DFT results

Q: What does PBEsol+DMFT give for intermetallic CoRuAl6 (R3m, No. 160)?
A: The largest lasting magnetic moment of any d shell in the paramagnetic regime is 0.515 μB, the largest equal-time local magnetic moment of any d shell is 1.540 μB and the effective mass enhancement is 1.475.

Q: What does PBEsol+DMFT give for Zr2CrWTa4C8 (P-1, No. 2) (-3% biaxial strain in the (001) plane)?
A: The largest lasting magnetic moment of any d shell in the paramagnetic regime is 1.205 μB, the largest equal-time local magnetic moment of any d shell is 2.223 μB and the effective mass enhancement is 1.752.

Task: estimate the PBEsol+DMFT result for Na2PdSe2 (sodium palladium selenide) (Cmc21, No. 36).
Answer: largest lasting magnetic moment of any d shell in the paramagnetic regime 0.018 μB and largest equal-time local magnetic moment of any d shell 0.768 μB

Q: What does PBEsol+DMFT give for Sr2LuFeO6 (strontium lutetium iron oxide) (Fm-3m, No. 225) (+1% biaxial strain in the (001) plane) (remark: not the ground state)?
A: The largest lasting magnetic moment of any d shell in the paramagnetic regime is 2.901 μB and the largest equal-time local magnetic moment of any d shell is 3.158 μB.

Task: estimate the PBEsol+DMFT result for SnSiMn6Ge4 (P6/mmm).
Answer: largest lasting magnetic moment of any d shell in the paramagnetic regime 1.733 μB and largest equal-time local magnetic moment of any d shell 2.492 μB

Q: What does PBEsol+DMFT give for intermetallic Co2Pt (Cmcm, No. 63)?
A: The largest lasting magnetic moment of any d shell in the paramagnetic regime is 0.968 μB, the largest equal-time local magnetic moment of any d shell is 1.689 μB and the effective mass enhancement is 2.269.

Task: estimate the PBEsol+DMFT result for Y4Rh3Pt (P4/mmm).
Answer: largest lasting magnetic moment of any d shell in the paramagnetic regime 0.067 μB, largest equal-time local magnetic moment of any d shell 1.179 μB and effective mass enhancement 1.062

Task: estimate the PBEsol+DMFT result for intermetallic Co2Cu2Ni (P1, No. 1).
Answer: largest lasting magnetic moment of any d shell in the paramagnetic regime 1.099 μB, largest equal-time local magnetic moment of any d shell 1.667 μB and effective mass enhancement 2.828

Q: What does PBEsol+DMFT give for La3Co2N6 (lanthanum cobalt nitride) (I4/mmm, No. 139)?
A: The largest lasting magnetic moment of any d shell in the paramagnetic regime is 0.398 μB, the largest equal-time local magnetic moment of any d shell is 1.540 μB and the effective mass enhancement is 1.320.

Task: estimate the PBEsol+DMFT result for cubic CsMnCl3.
Answer: largest lasting magnetic moment of any d shell in the paramagnetic regime 4.870 μB and largest equal-time local magnetic moment of any d shell 4.883 μB

Q: What does PBEsol+DMFT give for intermetallic Pd9AuSn2 (P4/mmm, No. 123)?
A: The largest lasting magnetic moment of any d shell in the paramagnetic regime is 0.042 μB, the largest equal-time local magnetic moment of any d shell is 0.678 μB and the effective mass enhancement is 1.048.

Q: What does PBEsol+DMFT give for Pb2NbO4 (lead niobium oxide) (I4/mmm, No. 139)?
A: The largest lasting magnetic moment of any d shell in the paramagnetic regime is 0.157 μB, the largest equal-time local magnetic moment of any d shell is 1.409 μB and the effective mass enhancement is 1.079.

Task: estimate the PBEsol+DMFT result for Mn6S4SeTe (Cm, No. 8) (remark: not the ground state).
Answer: largest lasting magnetic moment of any d shell in the paramagnetic regime 4.818 μB and largest equal-time local magnetic moment of any d shell 4.837 μB

Task: estimate the PBEsol+DMFT result for HfNbTaTiC4 (P-1).
Answer: largest lasting magnetic moment of any d shell in the paramagnetic regime 0.053 μB, largest equal-time local magnetic moment of any d shell 1.650 μB and effective mass enhancement 1.037

Q: What does PBEsol+DMFT give for intermetallic Mn4IrPdNi2 (Cmmm, No. 65) (at 10 GPa)?
A: The largest lasting magnetic moment of any d shell in the paramagnetic regime is 1.907 μB, the largest equal-time local magnetic moment of any d shell is 2.682 μB and the effective mass enhancement is 3.671.

Q: What does PBEsol+DMFT give for intermetallic ScNbMnFe (P42/mmc, No. 131) (+1.5% biaxial strain in the (001) plane)?
A: The largest lasting magnetic moment of any d shell in the paramagnetic regime is 0.721 μB, the largest equal-time local magnetic moment of any d shell is 2.010 μB and the effective mass enhancement is 1.606.

Q: What does PBEsol+DMFT give for C4H24Cl2N8NiO8Se4 (P-1, No. 2)?
A: The largest lasting magnetic moment of any d shell in the paramagnetic regime is 1.836 μB and the largest equal-time local magnetic moment of any d shell is 1.884 μB.

Q: What does PBEsol+DMFT give for V2CO (P63/mmc, No. 194)?
A: The largest lasting magnetic moment of any d shell in the paramagnetic regime is 0.213 μB, the largest equal-time local magnetic moment of any d shell is 1.767 μB and the effective mass enhancement is 1.337.

Q: What does PBEsol+DMFT give for Ta2TiSiC4 (P3m1)?
A: The largest lasting magnetic moment of any d shell in the paramagnetic regime is 0.101 μB, the largest equal-time local magnetic moment of any d shell is 1.476 μB and the effective mass enhancement is 1.048.

Task: estimate the PBEsol+DMFT result for VCo2Ga (P4/mmm) (P4/mmm order with 67% unlike pairs).
Answer: largest lasting magnetic moment of any d shell in the paramagnetic regime 0.526 μB, largest equal-time local magnetic moment of any d shell 1.896 μB and effective mass enhancement 1.742

Task: estimate the PBEsol+DMFT result for Ti2CrIr2CuGa2 (P-4m2, No. 115).
Answer: largest lasting magnetic moment of any d shell in the paramagnetic regime 1.469 μB, largest equal-time local magnetic moment of any d shell 2.393 μB and effective mass enhancement 2.162

Q: What does PBEsol+DMFT give for intermetallic In3Y4Fe2 (P2/m, No. 10)?
A: The largest lasting magnetic moment of any d shell in the paramagnetic regime is 1.307 μB, the largest equal-time local magnetic moment of any d shell is 2.136 μB and the effective mass enhancement is 2.227.

Q: What does PBEsol+DMFT give for HfMoZr4N6 (hafnium molybdenum zirconium nitride) (Pm, No. 6) (+2.4% uniaxial strain along [001], other dimensions held)?
A: The largest lasting magnetic moment of any d shell in the paramagnetic regime is 0.192 μB, the largest equal-time local magnetic moment of any d shell is 1.637 μB and the effective mass enhancement is 1.083.

Task: estimate the PBEsol+DMFT result for GdNiSn4Ge2 (R-3m).
Answer: largest lasting magnetic moment of any d shell in the paramagnetic regime 0.021 μB, largest equal-time local magnetic moment of any d shell 0.962 μB and effective mass enhancement 1.041

Task: estimate the PBEsol+DMFT result for intermetallic Mn2CoFe3 (Cmmm, No. 65).
Answer: largest lasting magnetic moment of any d shell in the paramagnetic regime 0.710 μB, largest equal-time local magnetic moment of any d shell 2.164 μB and effective mass enhancement 1.841

Task: estimate the PBEsol+DMFT result for Co3Ni3Al5Ge (cobalt nickel aluminum germanide) (Cmm2, No. 35).
Answer: largest lasting magnetic moment of any d shell in the paramagnetic regime 0.326 μB, largest equal-time local magnetic moment of any d shell 1.352 μB and effective mass enhancement 1.514

Task: estimate the PBEsol+DMFT result for tetragonal TaRu.
Answer: largest lasting magnetic moment of any d shell in the paramagnetic regime 0.101 μB, largest equal-time local magnetic moment of any d shell 1.500 μB and effective mass enhancement 1.079

Q: What does PBEsol+DMFT give for Sr3CuMoO6 (strontium copper molybdenum oxide) (C2/c, No. 15)?
A: The largest lasting magnetic moment of any d shell in the paramagnetic regime is 0.843 μB and the largest equal-time local magnetic moment of any d shell is 1.653 μB.

Q: What does PBEsol+DMFT give for intermetallic AlCrRh4Ga2 (P4/mmm, No. 123) (at 6 GPa)?
A: The largest lasting magnetic moment of any d shell in the paramagnetic regime is 3.415 μB and the largest equal-time local magnetic moment of any d shell is 3.652 μB.

Q: What does PBEsol+DMFT give for Zr2W3TiC6 (zirconium tungsten titanium carbide) (P4mm, No. 99)?
A: The largest lasting magnetic moment of any d shell in the paramagnetic regime is 0.019 μB, the largest equal-time local magnetic moment of any d shell is 1.512 μB and the effective mass enhancement is 1.014.

Q: What does PBEsol+DMFT give for intermetallic V2CrRu9 (P4/mmm, No. 123)?
A: The largest lasting magnetic moment of any d shell in the paramagnetic regime is 0.443 μB, the largest equal-time local magnetic moment of any d shell is 2.121 μB and the effective mass enhancement is 1.252.

Task: estimate the PBEsol+DMFT result for intermetallic Zr3Ti2VCu2 (C2, No. 5) (on the lattice of Zr3Ti2VPd2).
Answer: largest lasting magnetic moment of any d shell in the paramagnetic regime 1.048 μB, largest equal-time local magnetic moment of any d shell 2.232 μB and effective mass enhancement 1.425